Task: estimate the PBEsol on r2SCAN+rVV10 geometries result for a freestanding ZrO2 membrane with (110) faces and 2 cation layers, derived from the tetragonal P42/nmc polymorph (indexed on a 3.6 × 3.6 × 5.2 Å cell, in-plane lattice relaxed, with areas as cut, bare) (remark: not checked against measurements).
Answer: ΔE_bulk of the parent phase relative to the m-phase (P21/c) 78.7 meV per cation

Task: estimate the PBE0-D3(BJ)//ωB97X-D3(BJ) result for the product complex for the gas-phase abstraction reaction Hf(CH3O)4 + OH → Hf(CH3O)3(HCHO) + H2O (doublet) (remark: not checked against measurements).
Answer: ΔH(298 K) relative to separated reactants -149.8 kJ mol⁻¹

Q: What does r2SCAN with a full core hole give for an O atom (neighbours In at 2.03 Å (which has 5 O), In at 2.05 Å (5 O), In at 2.24 Å (6 O)) in amorphous In-Ga-Zn oxide (In:Ga:Zn = 5:1:6) (defect-free, quenched sample 6, 1 eV broadening, energy scale calibrated to ZnO's measured peak) (remark: such values missed their lab check; a learned potential made the glass)?
A: The oxygen K-edge XAS onset (0.25 Mb cross-section threshold) is 531.08 eV, the normalized first moment of the O K-edge XAS spectrum over 528–548 eV is 537.99 eV, the photon energy of the 1st of 3 absorption maxima at the oxygen K edge is 532.6 eV, the position of the 2nd of 3 oxygen K-edge absorption peaks is 537.4 eV and the energy of the 3rd of 3 peaks in the O K-edge XAS spectrum is 543.2 eV.

Task: estimate the LDA on r2SCAN+rVV10 geometries result for a shorted capacitor of polar (Pca21) Hf0.5Zr0.5O2 (111) between Rh(111) electrodes (6 cation planes thick, ordered alloy, fcc Rh strained to fit the film, abrupt single-domain model, polarization counted from cubic fluorite, with 1/2 O removed and 1/2 F added for each outermost cation at its top interface, at the bottom electrode) (remark: the same calculation in r2SCAN+rVV10 missed its lab check; includes any change in the interface's bonding).
Answer: ΔφBn on switching P from pointing toward the electrode to pointing away from it -0.12 eV